DFT results

When CaO (No. 225) (in shear on (001) along [110], other stresses relaxed) is calculated with HSE06 on r2SCAN geometries (remark: on a coarse k-mesh that may miss the band edges), the band gap at the r2SCAN maximum stress is 4.66 eV.